Simulation summary

| formula | symmetry | theory | result |
|---|---|---|---|
| Ni$_{3}$VSe$_{3}$S | R3m | r²SCAN | 3p-projected electron count per S site in the occupied bands 4.6; sulfur 3p band centre (filled states only, Fermi level at zero) -4.57 eV |
| Ti4Mo2C3As3 | C2/c | r²SCAN | 4s-projected electron count per As site in the occupied bands 1.6; arsenic 4s band centre (filled states only, Fermi level at zero) -11.63 eV; 4p-projected electron count per As site in the occupied bands 3.7; arsenic 4p band centre (filled states only, Fermi level at zero) -3.75 eV |
| Ba$_{4}$Au$_{3}$In | Pmm2 | r²SCAN | 5p-projected electron count per Ba site in the occupied bands 6.0; barium 5p band centre (filled states only, Fermi level at zero) -14.27 eV; 5d-projected electron count per Au site in the occupied bands 9.8; gold 5d band centre (filled states only, Fermi level at zero) -4.53 eV; 5s-projected electron count per In site in the occupied bands 1.7; indium 5s band centre (filled states only, Fermi level at zero) -5.18 eV |
| K$_{2}$CoAgH$_{6}$ | P-3m1 | r²SCAN | 3p-projected electron count per K site in the occupied bands 6.0; centroid of the occupied K 3p PDOS (E$_{VBM}$ = 0) -13.50 eV; 3d-projected electron count per Co site in the occupied bands 8.0; centroid of the occupied Co 3d PDOS (E$_{VBM}$ = 0) -0.74 eV; 4d-projected electron count per Ag site in the occupied bands 9.8; centroid of the occupied Ag 4d PDOS (E$_{VBM}$ = 0) -3.29 eV |